{"compound": "BiTaOF6", "space_group": "Aem2", "method": "r2SCANh, of the electrons alone, at long wavelengths", "birefringence Δn": 0.243, "n": 1.668}
{"compound": "TaV2O6", "space_group": "P1", "method": "HSE06, on the structure from r2SCAN+U, of the electrons alone, at long wavelengths", "birefringence Δn": 0.165, "n": 2.255}
{"compound": "orthorhombic CaHgTi₂O₆", "space_group": "Cmcm", "method": "r2SCANh, of the electrons alone, at long wavelengths", "birefringence Δn": 0.105, "n": 2.454}
{"compound": "α-BiNbO₄", "method": "HSE06, of the electrons alone, at long wavelengths", "birefringence Δn": 0.056, "n": 2.251}
{"compound": "monoclinic WO₃", "space_group": "Cc", "method": "r2SCAN+U, of the electrons alone, at long wavelengths", "birefringence Δn": 0.004, "n": 2.079, "lab value": "WO3 (P21/c): size of the birefringence = 0.42 (single crystal, 298 K, maximum birefringence, modified Chaulnes method), refractive index = 2.3"}
{"compound": "Y2Zr3O9", "space_group": "P-1", "method": "r2SCAN, of the electrons alone, at long wavelengths", "birefringence Δn": 0.041, "n": 2.122}
{"compound": "Sr3Lu4O9", "space_group": "P2/m", "method": "r2SCAN0, of the electrons alone, at long wavelengths", "birefringence Δn": 0.098, "n": 1.715}
{"compound": "LaBiV2O8", "space_group": "I-4", "method": "r2SCAN, of the electrons alone, at long wavelengths", "birefringence Δn": 0.127, "n": 2.324}
{"compound": "Na2BiSbSe4", "space_group": "P21/m", "method": "r2SCAN, of the electrons alone, at long wavelengths", "birefringence Δn": 0.938, "n": 3.098}
{"compound": "rhombohedral PbTiO₃", "space_group": "R3m", "method": "HSE06, of the electrons alone, at long wavelengths", "birefringence Δn": 0.160, "n": 2.457, "lab value": "PbTiO3 (P4mm): refractive index = 2.668 (ceramic, at 633 nm)"}
{"compound": "rhombohedral BaTiO3", "space_group": "R3m", "method": "r2SCANh, of the electrons alone, at long wavelengths", "birefringence Δn": 0.106, "n": 2.223, "lab value": "BaTiO3 (phase not stated): refractive index = 2.4 (single crystal, at 589 nm, described as isotropic); BaTiO3 (tetragonal, P4mm): size of the birefringence = 0.055 (single crystal, 298 K, negative, n_c - n_a = -0.055)"}
{"compound": "MgGa(CN2)2(OH)", "space_group": "P1", "method": "r2SCANh, of the electrons alone, at long wavelengths", "birefringence Δn": 0.472, "n": 1.837}
{"compound": "hexagonal CuTa₃O₈", "space_group": "P-62m", "method": "r2SCANh, of the electrons alone, at long wavelengths", "birefringence Δn": 0.212, "n": 2.416}
{"compound": "P2Te2S", "space_group": "R-3m", "method": "HSE06+D3, of the electrons alone, at long wavelengths", "birefringence Δn": 2.546, "n": 6.598}
{"compound": "trigonal MoO₂", "space_group": "P31m", "method": "HSE06, of the electrons alone, at long wavelengths", "birefringence Δn": 1.104, "n": 2.315}
{"compound": "cubic HfVF₆", "space_group": "Fm-3m", "method": "PBEsol+U, of the electrons alone, at long wavelengths", "birefringence Δn": 0.000, "n": 1.529}
{"compound": "K3SbSeS3", "space_group": "R3c", "method": "r2SCAN, of the electrons alone, at long wavelengths", "birefringence Δn": 0.085, "n": 1.966}
{"compound": "orthorhombic LiInO₂", "space_group": "Pna2₁", "method": "r2SCAN, of the electrons alone, at long wavelengths", "birefringence Δn": 0.061, "n": 1.921}
{"compound": "triclinic Fe₉O₁₀", "space_group": "P-1", "method": "HSE06, on the structure from r2SCAN+U, of the electrons alone, at long wavelengths", "birefringence Δn": 0.308, "n": 2.392}
{"compound": "tetragonal CdAu₂SiS₄", "space_group": "I-42d", "method": "r2SCANh, of the electrons alone, at long wavelengths", "birefringence Δn": 0.004, "n": 2.100}
{"compound": "cubic perovskite PbZrO₃", "method": "r2SCANh, of the electrons alone, at long wavelengths", "birefringence Δn": 0.000, "n": 2.412, "lab value": "PbZrO3 (Pbam): refractive index = 2.18 (at 589 nm, middle principal value)"}
{"compound": "β-AgI", "method": "r2SCAN, of the electrons alone, at long wavelengths", "birefringence Δn": 0.013, "n": 2.142, "lab value": "size of the birefringence = 0.01 (iodyrite, single crystal, at 589 nm), refractive index = 2.22 (wurtzite)"}
{"compound": "Se2O5", "space_group": "P21/c", "method": "r2SCAN, of the electrons alone, at long wavelengths", "birefringence Δn": 0.335, "n": 1.830}
{"compound": "orthorhombic BeFeF₄", "space_group": "Cmcm", "method": "HSE06, on the structure from r2SCAN+rVV10, of the electrons alone, at long wavelengths", "birefringence Δn": 0.017, "n": 1.443}